First-principles data

Hf3InO in #63, constrained to the Ti3InO lattice
functional: r2SCAN meta-GGA
mean distance to the nearest neighbour: 2.276 Å
mean distance from the Hf site to its 2 nearest neighbours: 2.159 Å

FeCo3Zn4 in #123, +3% biaxial strain parallel to (001), zero out-of-plane strain
functional: r2SCAN meta-GGA
mean distance to the nearest neighbour: 2.606 Å
shortest distance from Zn to its first shell of neighbours: 2.591 Å
longest distance from Zn to its first shell of neighbours: 2.693 Å

V3Ga in #223, constrained to the Mo3Ga lattice
functional: r2SCAN meta-GGA
mean distance to the nearest neighbour: 2.546 Å
mean distance from the V site to its 14 nearest neighbours: 2.874 Å

Co2AlIn in P-3m1, on the lattice of Rh2AlIn
functional: r2SCAN meta-GGA
mean distance to the nearest neighbour: 2.550 Å
mean distance from the Co site to its 14 nearest neighbours: 2.868 Å

La2AsBi in #123, constrained to the Y2AsBi lattice
functional: r2SCAN meta-GGA
mean distance to the nearest neighbour: 3.043 Å
mean distance from the La site to its 6 nearest neighbours: 3.044 Å

NaAlSiO4 in I-4, on the lattice of AgAlSiO4
functional: DFT (PBEsol)
mean distance to the nearest neighbour: 1.758 Å
mean distance from the Na site to its 4 nearest neighbours: 2.379 Å

SnSi4C7 in #38, constrained to the GeSi4C7 lattice
functional: r²SCAN+rVV10
mean distance to the nearest neighbour: 1.599 Å
mean distance from the Sn site to its 3 nearest neighbours: 1.883 Å

VOF2 in #44, ↑↓↑↓ spin order
functional: rev-vdW-DF2
mean distance to the nearest neighbour: 1.801 Å